Simulation summary

Task: estimate the HISS result for a Si dangling bond with three C neighbors and an added H atom near the 4H-SiC(11-20)/SiO2 interface (interface 2, 0.8 Å inside the 4H-SiC) (remark: one site in one model; shallow levels aren't counted; a lower structure may be missing).
Answer: stable charge across the gap of 4H-SiC 0.00 e